Computed values

Crystal	Space group	Theory	Remark	Maximum zone-center phonon frequency (no LO-TO splitting) [1/cm]
HfTa2CN2	Immm	GGA-PBEsol	without LO-TO splitting	716